Calculated properties

formula & space group & case & method & theoretical gap at face [eV] \\
\hline
orthorhombic CuC₂N₃(0 1 0) surface & Cmcm & N-terminated, with 2 C beneath & r2SCAN+rVV10 & 2.10 \\
wurtzite-derived Mg₂SbN₃(1 1 0) surface & - & MgSbN₂-terminated, with MgN beneath & r²SCAN & 1.64 \\